DFT results

crystal, space group, system, theory, remark, result
Mg2Cd3S3Se2, Imm2, -, HSE06, -, formation energy from the elements -1.07 eV/atom
RuCuZn2, -, "(110) thin film, thickness of about 8 Å, with substitution of the outermost Cu by Ag", PBEsol, -, work function Φ 4.72 eV
LaPtInGa2(100) slab, P4/nmm, film 8.8 angstroms in thickness, HSE06, -, work function Φ 3.99 eV
Cs2SrCdCl6, Fm-3m, "neutral missing Cl atom, 30-site supercell, all Δμ = 0 relative to the elemental phases", r²SCAN+D4, -, E_form 4.15 eV
NbReS4, P-1, "substitutional vanadium on the Nb site, sublattice concentration 1/6", rev-vdW-DF2, doubtful: it includes the strain energy of another functional's geometry, ΔE_sub 0.28 eV
Ta7Se12, C2/m, "2D sheet, 1L", HISS, -, density of states within about 0.2 eV of the Fermi energy 0.304 states/eV per atom
CsNaTiO3, Cmcm, -, mTASK, -, calculated largest spacing between adjacent energy levels near the Fermi level 4.914 eV; calculated HOMO-LUMO gap 4.914 eV
ordered Cd0.25Hg0.75Se0.5Te0.5, R3m, "neutral missing Hg atom (next to 4 Se), 32-site supercell, all Δμ = 0 relative to the elemental phases", PET-MAD-S 1.6 (machine-learned potential), -, E_form 1.71 eV
MgAu4CuAl2, R-3m, "(10-10) surface, 3.9 Å film", r2SCAN, -, surface formation energy 1.05 J m⁻²
ordered LaSe0.25S0.75, Pm-3m, -, r²SCAN+D3(BJ)-ATM, -, formation energy from the elements -2.45 eV/atom
SrMnAsO6, P312, "neutral missing O atom, 27-site supercell, all Δμ = 0 relative to the elemental phases", AM05, doubtful: it includes the strain energy of another functional's geometry, E_form 0.95 eV
BaRh2Zn, R-3m, -, r2SCAN, -, lattice parameter a 4.450 Å; lattice parameter c 16.46 Å